initially bare anatase TiO2(101), after adsorbing 7.8 HBr per nm², 1.16 nm² cell by r2SCAN+rVV10 (remark: a rebuilt layer, which a real surface needn't reach) → mean Bader charge (added Br bonded to 1 Ti) -0.51 e, mean Br-Ti bond length (added Br bonded to 1 Ti) 2.460 Å